Computed values

According to r2SCAN+rVV10, a P-stacked heterobilayer of GaSe-structured AlS over HfS2 with the AbC AbbA stacking sequence (site letters run upward, cations lowercase and anions uppercase, layers constrained to equal in-plane lattice constants) (remark: not checked against measurements) has a valence band edge Ev relative to the upper vacuum level (at fractional position 0.30 along the line from Γ to K) of -6.286 eV, a layer 1 contribution to the VBM (layers counted from the bottom) of 11 %, a layer 2 contribution to the VBM (layers counted from the bottom) of 89 %, an E_CBM at M w.r.t. the vacuum above the top surface of -5.103 eV, a CBM weight on layer 1 from the bottom of 99 % and a CBM weight on layer 2 from the bottom of 1 %. According to r2SCAN+rVV10, Hf0.5Zr0.5O2 (polar orthorhombic, No. 29) doped with Al and W on 6.25% and 3.12% of the cation sites respectively (zero stress, one Zr15Hf14Al2WO64 SQS supercell, coherent switching path through the t-phase) (remark: not checked against measurements; the tetragonal structure is distorted) has a ferroelectric switching barrier of 33.6 meV per formula unit, an energy of the polarization-reversed state with respect to the starting state, for a fixed dopant arrangement of 11.5 meV per formula unit and a Ps along c (ΔP/2) of 47.9 μC/cm2. According to r2SCAN+rVV10, the band of the N-H stretch of weakly hydrogen-bonded NH2 bonded to Hf and Si (the higher in wavenumber of 2 such; one mode per cell) at the reacting site after the step N-H* + HfBr4 → N-HfBr3* + HBr on β-Si3N4(0001) surface terminated with 6.0 NH2 and 6.0 NH per nm² (1.5 nm² surface cell) (remark: not checked against measurements; the product may have lower forms) has a per-cell infrared absorption intensity for light polarized normal to the surface of 5.8 km/mol. According to HSE06 on r2SCAN geometries, C substituting for In at the In core of a 30° Shockley partial in cubic indium phosphide (F-43m, #216) (Burgers vector 1/6⟨112⟩, line along ⟨110⟩, glide plane (111), core structure: glide set, with its core atoms paired along the line, one defect per 16.7 Å of line) (remark: the same calculation in r2SCAN missed its lab check in Si) has a binding energy to the dislocation in charge state 0 (positive = attractive) of 1.51 eV. According to r²SCAN, a Zn atom (bonded to 4 O; 2.42 Å from the defect) at interstitial H (charge +1; as a hydroxyl; nearest metals Zn at 2.4 Å, Zn at 2.4 Å, Zn at 2.5 Å, In at 2.8 Å and Ga at 2.8 Å) in amorphous indium gallium zinc oxide with an atomic ratio of In:Ga:Zn = 1:3:6 (remark: such values missed their lab check; a learned potential made the glass; includes a lasting rearrangement of the glass) has a ⁶⁷Zn C_Q of 11.2 MHz and an asymmetry parameter of the nuclear quadrupole interaction of 0.68. According to LAK on r2SCAN geometries, an O atom (bonded to 2 In and 1 Ga; 3.47 Å from the defect) at interstitial H (charge -1; as a hydroxyl; nearest metals In at 2.5 Å, In at 2.6 Å, Ga at 2.6 Å, In at 2.6 Å and In at 2.8 Å) in amorphous indium gallium zinc oxide with an atomic ratio of In:Ga:Zn = 3:2:1 (remark: such values missed their lab check; a learned potential made the glass; it may ionize in a larger cell; metals trap two of the electrons, and in HSE06 such forms are almost never as stable as charge +1; the sign means little, as η is near 1) has a ¹⁷O QCC (C_Q) of 4.50 MHz. At the PBEsol on HSE06 geometries level, Al on Hf's site next to interstitial Cu in monoclinic HfO2 (P21/c) (charge -1, spin 1/2, about C1 symmetry, nucleus: Hf with 7 O at 2.07 to 2.26 Å and 1 Cu at 2.71 Å, 2.71 Å from the atom with the most spin) (remark: this charge is never the stable one) shows a Voronoi spin population of the atom of 0.101 electrons. According to optB88-vdW//rev-vdW-DF2, OH on I/Mo(110) at an I precoverage of 6.2 atoms/nm² (supercell area of 1.12 nm²) (remark: the same calculation in rev-vdW-DF2 missed its lab check on clean surfaces) has a formation energy relative to H2O(g) and H2(g) of -1.10 eV and a ΔE_ads relative to the clean surface (positive = weaker adsorption) of 0.36 eV. According to r2SCAN+rVV10, a short-circuited LaNiO3/KNbO3/LaNiO3 (001) capacitor with a tetragonal P4mm film and LaO-terminated electrodes (17 cation planes thick, ending in NbO2, cubic perovskite LaNiO3 strained to fit the film, started as one domain, polarity named as it started) (remark: not checked against measurements; the film split into two opposed domains, so its polarization and field are only means; carriers spilled into the film in r2SCAN+rVV10, so barriers and fields reflect a pinned band edge, not the interface) has a polarization perpendicular to the film for the geometry of its central layers, taken at zero electric field of 15.4 μC/cm2. At the ωB97X-D3(BJ) level, the product complex of the gas-phase ligand exchange Ru(acac)2(CO)2 + AlCl3 → Ru(acac)Cl(CO)2 + Al(acac)Cl2 (singlet; acac: acetylacetonate) shows an entropy with respect to the infinitely separated reactants (298 K, 1 bar) of -194.9 J/(mol K), a bond length d_Ru–Cl of the additional bond between the two reacting species of 2.37 Å, a MBO(Ru–Cl) for the additional bond between reactants 1 and 2 of 0.75, a bond length d_O–Al of the additional bond between the two reacting species of 1.96 Å, a MBO(O–Al) for the additional bond between reactants 1 and 2 of 0.45 and a net Hirshfeld charge on the first reactant moiety of 0.34 e. At the rev-vdW-DF2//r2SCAN+rVV10 level, the etch step (*Si)(*SiH)2Si• + Cl2(g) → (*Si)(*SiH)2SiCl + Cl(g) (the dangling bond taking Cl from Cl2) on Si(110):H (1 H per top Si) (cell area 1.25 nm²) (remark: not checked against measurements; other bonds change too; without the halogen atom's spin-orbit coupling) shows an energy of reaction for infinitely separated reactants and products of -1.43 eV and an adsorbed product complex energy with respect to the isolated reactants of -3.18 eV. At the r²SCAN level, a regular Si-Si bond with added H and OH near the interface of SiO2 on Si0.5Ge0.5(001) strained to Si (at a depth of 1.6 Å in the Si0.5Ge0.5 from interface 1) (remark: one site in one model; one charge is only metastable; a lower structure may be missing; its rebonding leaves an atom further out short of a bond; its depth differs with its charge; the same calculation in HSE06 missed its lab check) shows an energy of the +2/+1 transition level relative to the valence-band edge of Si0.5Ge0.5 of -0.67 eV and an energy of the +1/0 transition level relative to the valence-band edge of Si0.5Ge0.5 of -0.85 eV. According to r2SCAN+rVV10, BaZrO3 (perovskite, 8 f.u.) with La-for-Ba substitution (×2) and Ba vacancy (×1) (configuration: lowest-energy found, stress: none, space group: Pm) (remark: not checked against measurements) has a max. O displacement from ideal site of 0.46 Å. At the r²SCAN level, an O atom (bonded to 2 Ga and 2 Zn; 3.75 Å from the defect) at an O vacancy (charge +2; the missing O was bonded to 4 Zn; nearest metals Zn at 2.4 Å, Zn at 2.5 Å, Zn at 2.7 Å, Zn at 2.8 Å and Zn at 3.2 Å) in Ga-Zn-O in the amorphous phase (Ga:Zn at. ratio 1:2) (remark: such values missed their lab check; a learned potential made the glass) shows a ¹⁷O QCC (C_Q) of 3.61 MHz and an asymmetry parameter of the nuclear quadrupole interaction of 0.73. According to HSE06 on r2SCAN geometries, one Ni interstitial in FSG (SiOF) with 7% F (charge q = +2, EF − E_VBM = Eg/2, mean of the per-cell minimum-energy sites) (remark: not checked against measurements; the glass is a bond-switching model) has a solution energy relative to a free Ni atom of -0.41 eV. According to harmonic transition-state theory on r2SCAN+rVV10//rev-vdW-DF2, CH2C(O)CHC(CH2)O* → CH2C(O)CHC(CH)O* + H* on Rh(100) (remark: the same calculation in rev-vdW-DF2 missed its lab check on barriers) has a 200 °C forward rate constant, log10(k/s⁻¹) of 6.0, a 300 °C forward rate constant, log10(k/s⁻¹) of 7.2, a 400 °C forward rate constant, log10(k/s⁻¹) of 8.1 and a 300 °C reverse rate constant per site at unit coverages, log10(k/s⁻¹) of 7.7.